compound; symmetry; theory; result
Cu₂TcI₆; No. 14; DFT (r2SCAN); V/N 32.1 Å3/atom
Zr₆Rh₇Al₁₆; No. 225; DFT (r2SCAN); "D_calc 6.11 g/cm³; energy relative to competing phases -17 meV atom⁻¹; cohesive energy per atom 5.37 eV atom⁻¹; density of states at the Fermi energy 0.49 per eV per atom"
Bi₁₄CrO₂₄; No. 1; DFT (r2SCAN); total magnetic moment per atom 0.00 μ_B/atom
beta-NaFeO2-type lithium thioindate; -; DFT (r2SCAN); formation energy -1.14 eV atom⁻¹
MnNi₆Al; No. 123; DFT (r2SCAN); "modulus of rigidity 98 GPa; elastic modulus (E) 251 GPa"
BaBe2Si2O7; Pmn21; diffusion Monte Carlo on cohesion (with LDA's fixed nodes, against r2SCAN); DMC correction to E_coh -0.07 eV atom⁻¹
Ba2Ta2O7; Fd-3m; DFT (r2SCAN); total magnetic moment per atom 0.00 μ_B/atom
CaLa₂Te₄; No. 122; r2SCAN+rVV10; "modulus of rigidity 26 GPa; elastic modulus (E) 66 GPa"